Computed values

TiPtNi$_2$Si$_4$ (Pm, monoclinic) by LAK -> density of states within about 0.2 eV of the Fermi level 0.494 states/eV per atom
ordered Hf$_{0.5}$Ti$_{0.5}$MoN (Pm, monoclinic) by LDA -> density of states within about 0.2 eV of the Fermi level 0.435 states/eV per atom
Ba$_3$Ge$_4$ (Immm, orthorhombic), at p = 1.5 GPa by GGA-PBEsol -> density of states within about 0.2 eV of the Fermi level 0.547 states/eV per atom
ScAuSn (P$\bar{6}$2m, hexagonal) by OFR2 -> density of states within about 0.2 eV of the Fermi level 0.458 states/eV per atom
Rh$_2$AuGe (Fm$\bar{3}$m, cubic) by HSE06 -> density of states within about 0.2 eV of the Fermi level 0.245 states/eV per atom, mean Fermi velocity 7.110 10⁵ m/s
NbMo$_2$CrN$_4$ (P3m1, trigonal), keeping the HfMo$_2$CrN$_4$ lattice by GGA-PBEsol -> density of states within about 0.2 eV of the Fermi level 0.547 states/eV per atom
PtRhCo$_8$ (P4/m, tetragonal), +2% equibiaxial strain in (001) by r²SCAN -> density of states within about 0.2 eV of the Fermi level 0.863 states/eV per atom, spin polarisation near the Fermi level -66.77 %, largest spin moment on one atom 1.998 μB, mean in-plane stress, positive in tension 2.740 GPa
V$_5$Mo$_4$ (P$\bar{3}$m1, trigonal), keeping the Nb$_5$Mo$_4$ lattice by r²SCAN -> density of states within about 0.2 eV of the Fermi level 1.201 states/eV per atom, elastic constant C11 121.7 GPa, elastic constant C12 91.01 GPa, elastic constant C13 93.88 GPa, elastic constant C33 132.3 GPa, elastic constant C44 39.98 GPa
Nb$_2$W$_4$Mo$_3$ (P$\bar{3}$m1, trigonal) by r2SCAN+rVV10 -> density of states within about 0.2 eV of the Fermi level 0.435 states/eV per atom
HfAgF6 (R-3) by GGA-PBEsol (remark: doubtful: it relaxed to a cell whose proportions differ from the given one's by over 8%) -> density of states within about 0.2 eV of the Fermi level 0.816 states/eV per atom
Ta$_2$Ir$_5$Mn (Amm2, orthorhombic) by r²SCAN -> density of states within about 0.2 eV of the Fermi level 0.404 states/eV per atom, spin polarisation near the Fermi level 11.13 %, largest spin moment on one atom 3.502 μB
ordered In$_{1.5}$Al$_{0.5}$NSb (Pmm2, orthorhombic) by SCAN -> density of states within about 0.2 eV of the Fermi level 0.281 states/eV per atom